crystal & system & functional & remark & Δγ$_{GB}$ (specific resistance change from the clean GB) [fΩ m²] & area-specific resistance [fΩ m²] & electron reflection coefficient R (mean) [%] & G/A (Landauer) [×10¹⁵ S/m²] \\
\hline
Cu impurity at the hcp Ru (11$\bar{2}$1)[1$\bar{1}$00] symmetric tilt GB & replacing Ru, 1.19 solute atoms per nm² & r2SCAN + Landauer transport & this method missed its lab check on pure metals' clean boundaries; may not be converged & 0.064 & 0.460 & 41.9 & 0.9099 \\
S-decorated Σ3(110) twist GB in bcc-Mo & replacing Mo, 2.37 solute atoms per nm² & r2SCAN + Landauer transport & this method missed its lab check on pure metals' clean boundaries; the solute changed the boundary's structure; may not be converged & 0.149 & 0.909 & 51.3 & 0.5637 \\
Cl at the Σ7 (111) twist grain boundary in fcc Cu & replacing Cu, 2.58 solute atoms per nm² & r2SCAN + Landauer transport & this method missed its lab check on pure metals' clean boundaries; the solute changed the boundary's structure; may not be converged & 0.332 & 0.436 & 32.7 & 0.7498 \\
Si substituting for Al at the Σ9 (221)[1-10] symmetric tilt grain boundary in CsCl-type NiAl & 4.06 solute atoms per nm² & LAK + Landauer transport & the same calculation in r2SCAN missed its lab check on pure metals' clean boundaries; a lower structure may exist; may not be converged & -0.11 & 1.07 & 53.1 & 0.4967 \\
Ni substituting for Al at the Σ5 (310)[001] symmetric tilt grain boundary in CsCl-type RuAl & 1.18 solute atoms per nm² & LDA + Landauer transport & the same calculation in r2SCAN missed its lab check on pure metals' clean boundaries; what a magnetic solute adds depends strongly on the functional; the functionals differ on the solute's moment; may not be converged; its magnetic state is unsure & 0.030 & 2.25 & 74.7 & 0.3320 \\